With DFT-r2SCAN, we obtain for tetragonal Co2 Cu1 Ti3 [#123] (sheared by +1.5% between the [001] and [100] axes) a calculated energy gap of 0.00 eV.